DFT results

Calculations on BaHfZn2 [P4/mmm] with PBE yield a calculated E_gap of 0.00 eV.
Calculations on Sc2ZrN2S2 [P-6m2] with r2SCAN yield an average electron effective mass of 0.86 m0.
Calculations on HfWO4 [Pc] with PW91 (remark: doubtful: it includes the strain energy of another functional's geometry) yield a heat of formation of -2.62 eV per atom.
Calculations on VSe2 (vanadium diselenide) [P-3m1] (under biaxial strain of +2.25% in the (0001) plane) with PBE+D3(BJ) yield a magnetic moment of 0.00 μB/atom.
Calculations on Fe3Ni5Pt8 [Amm2] with r2SCAN yield a magnetic moment of 1.05 μB/atom.
With PBE, we obtain for Sc2Fe3Ge5 [Ibam] an atomic volume of 15.3 Å3/atom.
Calculations on RuMo3Si8 [Cmmm] (+2% uniaxial strain along [010]) with PBEsol yield a distance from silicon to the furthest atom in its first coordination sphere of 2.610 angstrom and an average Poisson strain of -0.529 %.
With PBEsol, we obtain for ordered Ge0.75Si0.25O2 [C2/m] (+1.5% uniaxial strain parallel to [100]) an average electron effective mass of 0.29 m0.
With PBE, we obtain for Sc2Ru3Ni3C2 [P-4m2] (under biaxial strain of +2% in the (001) plane) an electronic density of states near the Fermi level (within about 0.2 eV) of 0.652 states/eV per atom, a total energy per atom referenced to zero strain of 11.38 meV per atom and a mean biaxial stress (tension positive) of 7.053 GPa.
With r2SCAN, we obtain for TaNb2N3 [P21/m] a smallest first-neighbour distance of nitrogen of 2.165 angstrom and a distance from nitrogen to the furthest atom in its first coordination sphere of 2.298 angstrom.
With PBEsol, we obtain for CdTe (cadmium telluride) [P6422] (+1% uniaxial strain parallel to [0001]) a cell length a of 4.511 angstrom, a unit-cell parameter c of 10.39 angstrom, a density of 6.530 g/cm3, a mean nearest-neighbour distance of 2.844 angstrom, a smallest first-neighbour distance of tellurium of 2.844 angstrom and a distance from tellurium to the furthest atom in its first coordination sphere of 2.844 angstrom. In experiments on unstrained CdTe (zincblende, F-43m), the density is 5.854 g/cm³.
Calculations on MgZn6Se7 [R3m] (under biaxial strain of +1.6% in the (0001) plane) with PBE yield an average electron effective mass of 0.10 m0.